Calculated properties

InGaZnO$_{4}$ (amorphous), O atom (bonded to 1 Ga and 2 Zn; to 1 In, 1 Ga and 1 Zn without the defect; 3.83 Å from the defect) at an O vacancy holding one H (charge -1; as H on metal; the missing O was bonded to 1 In and 2 Ga; nearest metals Ga at 1.5 Å, Zn at 1.6 Å, Zn at 2.3 Å, Ga at 2.5 Å and Ga at 3.0 Å)
functional: r²SCAN
remark: such values missed their lab check; a learned potential made the glass; metals trap two of the electrons, and in HSE06 such forms are almost never as stable as charge +1
quadrupole coupling C_Q of ¹⁷O: 4.51 MHz
field-gradient asymmetry η: 0.75

gaseous ZrCl4, name: zirconium tetrachloride
functional: binary-encounter-Bethe (BEB) theory on Hartree-Fock orbitals with an ωB97M-V threshold
remark: not checked against measurements; Hartree-Fock's electronic state may differ from DFT's
total electron-impact ionization cross section at 12 eV: 0.00365 Å²
total electron-impact ionization cross section at 15 eV: 1.35 Å²
total electron-impact ionization cross section at 20 eV: 5.46 Å²
total electron-impact ionization cross section at 30 eV: 10.5 Å²
total electron-impact ionization cross section at 50 eV: 14.6 Å²
total electron-impact ionization cross section at 70 eV: 15.4 Å²

CH2C adsorbed on Si-terminated NbSi2(10-12)
functional: rev-vdW-DF2
net Bader charge on the adsorbate: -1.45 e
work function change on adsorption (one adsorbate per 1.53 nm²): -0.18 eV
highest harmonic wavenumber of the adsorbate: 3038 cm-1

pristine (0001) facet of α-phase Al$_{2}$O$_{3}$, F atom (bonded to C; one of 3 alike) of intact adsorbed CF4, surface concentration Γ = 0.73 nm⁻²
functional: HSE06 ΔSCF on r2SCAN+rVV10 geometries
remark: its lab check passed, but had no case like this
core-level F 1s binding energy (from the vacuum level of the adsorbate-free surface, calibrated to one measured line): 695.34 eV